clean (0001) surface of ruthenium, (cyclopentadienyl)tris(dimethylamido)hafnium adsorbed on a full inhibitor layer of (dimethylamino)trimethylsilane (bound by SiMe3(NMe2) → SiC5H14N* + ½ H2; 1.9 per nm²), at a gas pressure of 10 Pa, in a 1.57 nm² simulation cell by transition-state theory on rev-vdW-DF2//r²SCAN+rVV10 (remark: not checked against measurements; with estimated vibrations) → log₁₀ of the equilibrium fractional surface coverage of the undissociated molecule at 250 °C, reactions excluded -15.4
clean (111) surface of copper, reaction Hf(NMe2)4 → C8H23HfN4* + H* (by C-H scission; Hf(NMe2)4 = tetrakis(dimethylamido)hafnium) at a full inhibitor layer of 1,3-dimethylimidazol-2-ylidene (bound by IMe → C5H7N2* + ½ H2; 3.4 per nm²), less one molecule per cell,, at a gas pressure of 10 Pa, in a 1.48 nm² simulation cell by transition-state theory on r²SCAN+rVV10 (remark: not checked against measurements; a product has no bond to the surface, and might desorb; from a constrained structure, not a true saddle; its electronic state is in doubt; the inhibitors move aside, over an unknown barrier; with estimated vibrations) → log10 of the reverse rate constant in s⁻¹ at 250 °C 11.1
aqueous cleavage of the Si-O bond of Si(OH)-O at a corner of the prism Si6O9, on the edge between its two triangles, whose other corners bear H (a cluster model of SiO2) by HF with H3O⁺, 3 extra explicit H2O, [preassociated etchant] = 1 M, associative mechanism by r²SCAN-D4/SMD//B3LYP-D4 (remark: this method missed its lab check) → ΔG of the reactant complex vs. separated reactants (25 °C) 27.2 kJ/mol, Gibbs free energy of the first transition state (Si-F bond formation and H transfer) relative to the separated reactants at 25 °C 59.9 kJ/mol, ΔG of the adduct intermediate with respect to the separate reactants at 25 °C 48.2 kJ/mol, ΔG‡ of the second TS (Si–O scission with H transfer, 25 °C) measured from the separated reactants 67.2 kJ/mol, ΔG of the product complex vs. separated reactants (25 °C) 16.6 kJ/mol
amorphous In-Ga-Zn oxide (In:Ga:Zn = 1:1:2), O atom (bonded to 2 Ga and 2 Zn; 3.61 Å from the defect) at an O vacancy holding two H (charge +2; as one H on metal and a hydroxyl; the missing O was bonded to 1 In and 3 Zn; nearest metals Zn at 2.0 Å, Zn at 2.0 Å, In at 2.1 Å, Zn at 2.4 Å and Zn at 3.6 Å) by HSE06 on r²SCAN geometries (remark: such values missed their lab check; a learned potential made the glass) → ¹⁷O quadrupole coupling constant (C_Q) 2.13 MHz
gas-phase dissociation BH(NEtMe) → BH + NEtMe by B2GP-PLYP-D3(BJ)//ωB97X-D3(BJ) (remark: not checked against measurements) → bond dissociation energy D_0 4.71 eV
wurtzite ZnO (P63mc), N on O's site next to a vacancy of Zn, charge 0, spin 1/2, about C1 symmetry, nucleus: Zn with 3 O at 1.96 to 1.99 Å and 1 N at 1.99 Å, 1.99 Å from the atom with the most spin by DD-PBE0 on HSE06 geometries (remark: this charge is never the stable one) → spin-up minus spin-down electron count in the atom's Voronoi cell 0.011 electrons
vapor-phase conversion of In(CH3)3 and SiH2Cl2 into In(CH3)2Cl and SiH2ClCH3 by exchange of ligands by ωB97X-D3(BJ) → activation entropy ΔS‡ at 298 K and 1 bar for the singlet pathway from isolated reactants -192.2 J/(mol K), ΔE_ZPE (singlet TS minus separated reactants) 7.8 kJ/mol
α-cristobalite SiO2(101) with 4.9 Q³ silanols/nm², F atom (bonded to B; F-B 1.34 Å) of intact adsorbed BF3, adsorbate coverage of 0.61 per nm² by r²SCAN ΔSCF on r²SCAN+rVV10 geometries (remark: not checked against measurements) → F 1s XPS chemical shift referenced to the F atom bonded to B in the free BF3 molecule -2.61 eV, F 1s initial-state shift vs. B-bound F in BF3(g) -1.67 eV, final-state relaxation contribution to the F 1s chemical shift from fluorine bonded to boron in the free BF3 molecule -0.94 eV